monoclinic NbLaBa2O6 in No. 12 | PBEsol0 | calculated smallest direct gap: 5.419 eV